DFT results

r2SCAN run on Sb migration along the fcc Rh Σ11 (113)[1-10] symmetric tilt GB (remark: this method missed its lab check) finished: migration barrier of the pair of substitutional Sb and a vacancy on Rh sites (along [1-10]) = 1.21 eV, migration barrier of the pair of substitutional Sb and a vacancy on Rh sites (along [33-2]) = 2.05 eV